First-principles data

When LiLa2MnSe5 (Cmc21) is calculated with DFT (r2SCAN), the formation energy is -1.8 eV/atom.
We ran r²SCAN shifted to the HSE06 gap on magnesium molybdate (MgMoO$_{4}$) (Cmcm) and found that its E$_{onset}$ (direct absorption, α = 1/μm) is 5.50 eV, its theoretical onset energy in excess of the band gap E$_{g}$ is 0.07 eV, its E$_{onset}$ (direct absorption, α = 10/μm) is 5.73 eV, its α at 589 nm (direct transitions only) is 0.00 per μm and its limiting efficiency of a 0.5-micrometre-thick solar cell based on the direct absorption spectrum is 0.0 %.
When BaZrN$_{2}$ (P4/nmm) is calculated with DFT (r2SCAN), the ∂E$_{g}$/∂p is -12.6 meV/GPa, the theoretical band-gap deformation potential dE_g/d ln V is 1.33 eV, the theoretical volume deformation potential of the minimum direct band gap is 1.32 eV and the bulk modulus is 106 GPa.
We ran r²SCAN+rVV10 on Bi$_{2}$Te$_{2}$S (P2$_{1}$/m) and found that its effective mass of holes in the b direction is 0.50 m_0, its effective hole mass along a direction tilted 12° from the normal to the a–b plane is 1.3 m_0 and its hole effective mass at 12 degrees from the crystallographic a direction is 1.6 m_0.